Within HSE06, tetragonal Cd2GaLiTe4 (I-42m, tetragonal) is found to have a calculated E_g^dir of 2.075 eV.